PBEsol on r²SCAN+rVV10 geometries predicts that a shorted capacitor of wurtzite Al0.67Sc0.33N (0001) on Pt(111) and under Nb-ended NbN(111) (8 cation planes thick, ordered alloy with zigzag chains of the rarer cation, fcc Pt and rock-salt NbN strained to fit the film, abrupt single-domain model, polarized away from the top interface) (remark: the same calculation in HSE06 missed its lab check; the top electrode is strained by up to 5.0%) has an electron barrier (interface that the polarization points away from) of 1.01 eV, an electron barrier (interface that the polarization points toward) of 1.92 eV, a hole barrier (interface that the polarization points away from) of 1.87 eV and a hole barrier (interface that the polarization points toward) of 0.96 eV.
ωB97X-D3(BJ) gives gaseous NiH(iPr-amd)⁺ (quartet, cation of: (N,N'-diisopropylacetamidinato)hydridonickel) (remark: a ground state's spin is unsure) a Hirshfeld charge on the Ni atom of 0.38 e, a Hirshfeld charge on the lone H on the central Ni of -0.09 e, a Hirshfeld charge on the N,N'-diisopropylacetamidinato ligand of 0.71 e, a Hirshfeld spin population on the Ni atom of 1.73, a Hirshfeld spin population on the lone H on the central Ni of 0.15 and a Hirshfeld spin population on the N,N'-diisopropylacetamidinato ligand of 1.12.
r²SCAN+rVV10 gives a ferroelectric Pca2_1 Hf0.5Zr0.5O2(001) film sandwiched between O-terminated RuO2(100) electrodes under short-circuit conditions (8 cation planes thick, ordered alloy, rutile RuO2 strained to fit the film, abrupt single-domain model, polarization counted from cubic fluorite, with 1 O added for each outermost cation at its top interface, polarized toward the top interface) (remark: not checked against measurements; carriers spilled into the film in r2SCAN+rVV10, so barriers and fields reflect a pinned band edge, not the interface) an out-of-plane zero-field polarization of the structure in the film's middle (counted from cubic fluorite) of 67.9 μC/cm² and an electric displacement field in the film's middle of 71.8 μC/cm².
HSE06 on r²SCAN geometries predicts that an O atom (bonded to 2 In and 2 Zn; 2.84 Å from the defect) at an O vacancy holding two H (charge +2; as one H on metal and a hydroxyl; the missing O was bonded to 2 In and 2 Zn; nearest metals In at 1.9 Å, Zn at 2.1 Å, Zn at 2.2 Å, Ga at 3.1 Å and In at 3.2 Å) in amorphous In-Ga-Zn-O (In:Ga:Zn = 1:1:4) (remark: such values missed their lab check; a learned potential made the glass) has a quadrupole coupling C_Q of ¹⁷O of 2.15 MHz.
r²SCAN+rVV10 with spin–orbit coupling predicts that substitutional Cl on the Se sublattice next to an adjacent V_Se in the same Se sublayer of unsupported monolayer 2H-MoSe2 (remark: such values missed their lab check) has a transition level above valence band (+1/0) of 0.40 eV, a transition level below conduction band (+1/0) of 1.07 eV, a transition level relative to the vacuum level (+1/0) of -5.08 eV, a transition level above valence band (0/-1) of 1.38 eV, a transition level below conduction band (0/-1) of 0.08 eV and a transition level relative to the vacuum level (0/-1) of -4.10 eV.
DFT-PBEsol predicts that S atom adsorption on the (0001) surface of Ru (#194) (unreconstructed vicinal (01-19), close-packed A step (square microfacet), alternating A/B steps, avg. terrace width 10.5 Å, S site: hcp (mid-terrace), coordination: 3 Ru (terrace), 1 S/8.1 Å of step) (remark: converged only to about 0.04 eV) has a change in the work function from the clean surface's of 0.01 eV.
G0W0@ωB97X-D3(BJ)//ωB97X-D3(BJ) gives gaseous MoO(NH2) (name: amidooxomolybdenum) (remark: not checked against measurements) a binding energy of occupied level 13 (counted from the highest, with levels of like energy grouped) of 14.6 eV, a binding energy of occupied level 14 (counted from the highest, with levels of like energy grouped) of 16.9 eV, a binding energy of occupied level 15 (counted from the highest, with levels of like energy grouped) of 26.3 eV and a binding energy of occupied level 16 (counted from the highest, with levels of like energy grouped) of 27.4 eV.
DFT-PBEsol predicts that the band of the O-H stretch of weakly hydrogen-bonded OH bonded to Si (the lower in wavenumber of 2 such; one mode per cell) at the reacting site after the step O-SiMe3* + AlMe3 → O-AlMe2* + SiMe4 (earlier: SiMe3(NMe2) binds at O-H and loses NMe2 as HNMe2) on SiO2(101) (α-cristobalite, 4.9 single silanols/nm²) (cell area 1.6 nm²) (remark: not checked against measurements; the product may have lower forms; rough, from few k-points) has an infrared intensity (per cell, summed over both in-plane directions) of 490 km/mol.
r²SCAN+rVV10 predicts that a short-circuited metal-ferroelectric-metal capacitor with (001)-oriented Pca21 Hf0.5Zr0.5O2 and TiC(110) electrodes (8 cation planes thick, ordered alloy, rock-salt TiC strained to fit the film, single domain, polarization counted from cubic fluorite, at the interface that the polarization points toward) (remark: not checked against measurements; an electrode reconstructed; an interface reacted; the film reconstructed here) has an areal density of contacts from the film's O to the electrode's Ti of 17.7 per nm², a shortest length of contacts from the film's O to the electrode's Ti of 2.03 Å, a mean length of contacts from the film's O to the electrode's Ti of 2.15 Å, an areal density of contacts from the film's Hf to the electrode's C of 6.3 per nm², a shortest length of contacts from the film's Hf to the electrode's C of 2.17 Å and a mean length of contacts from the film's Hf to the electrode's C of 2.24 Å.
hybrid DFT (HSE06) gives H interstitial in amorphous In-Mg-Zn-O (In:Mg:Zn = 3:1:2) (remark: a learned potential made the glass; not checked against measurements) a standard deviation over sites of the lowest single-hop barrier (charge +1, the proton moves to another O) of 0.23 eV.
HSE06 on r²SCAN+rVV10 geometries gives the P21/c monoclinic phase of HfO2 with Sr dopants at 6.25% of cation sites and charge-neutralizing O vacancies at 3.12% of sites (in-plane cell vectors of the polar phase's (001) plane scaled by -2% biaxial strain, own orientation of lowest energy, one special quasi-random Hf30Sr2O62 cell) (remark: not checked against measurements) an energy relative to the polar Pca21 film of -12.4 meV per formula unit.
DFT (r2SCAN) predicts that Mo segregated at the Σ7 (321)[-111] symmetric tilt grain boundary in fcc Ir (1 solute atom per 0.83 nm²) (remark: not checked against measurements) has a free-surface segregation energy from a substitutional site in bulk Ir (negative if bound) (solute at its most stable site on either fracture surface) of -0.25 eV.
RPBE on r²SCAN+rVV10 geometries gives a shorted capacitor of wurtzite Al0.67Sc0.33N (0001) between Al(111) electrodes (8 cation planes thick, ordered alloy with zigzag chains of the rarer cation, fcc Al strained to fit the film, abrupt single-domain model, polarized from bottom to top, with one N vacancy in the layer of cation plane 7 from the bottom, one per 55 Å², neutral cell) (remark: not checked against measurements; an electrode reconstructed) a vacancy formation energy (relative to N2 at 0 K, uncorrected) of 3.67 eV.
DFT (r2SCAN) predicts that aluminum replacing silicon at the carbon-core 90° Shockley partial basal dislocation in C1 Si1 (#186) (4H polytype, Burgers vector 1/3⟨1-100⟩, line along ⟨11-20⟩, glide plane (0001), core structure: glide set, with the single-period reconstruction, one defect per 12.3 Å of line) has a distance from Al to its nearest atom (in the bulk, charge -1) of 1.97 Å and a Löwdin charge of Al (in the bulk, charge -1) of 0.83 e.
PBEsol on r²SCAN+rVV10 geometries gives a free-standing (001) slab of monoclinic (P21/c) ZrO2 with 6 cation layers (2×1 in-plane supercell, bare slab, 2 Nd replacing Zr plus 1 O vacancy in a 54 Å² cell, dopants in the topmost cation layer) (remark: the same calculation in r2SCAN+rVV10 missed its lab check; includes a lasting rearrangement of the host; the doped film is only metastable with the dopants in the middle; includes a rearrangement of a face with the dopants in the middle) a segregation energy from the film's middle (negative if favorable) of -0.640 eV per Nd.
DFT (r2SCAN) predicts that a substitutional indium impurity complexed with a substitutional antimony impurity (In_Ge–Sb_Ge) in Ge-I (using measured cell parameters, net charge 0) has a Bader charge of Ge (mean over 3 atoms 3.2 Å from the defect's centre) of -0.12 e, a Bader charge of Ge (mean over 3 atoms 3.3 Å from the defect's centre) of 0.00 e, a Bader charge of Ge (mean over 2 atoms 4.2 Å from the defect's centre) of 0.00 e, a Bader charge of Ge (mean over 3 atoms 5.0 Å from the defect's centre) of 0.00 e and a Bader charge of Ge (mean over 3 atoms 5.2 Å from the defect's centre) of 0.01 e.